Q: What does r2SCAN give for AlIn3P3As (P3m1, No. 156)?
A: The electron effective mass is 0.10 electron masses.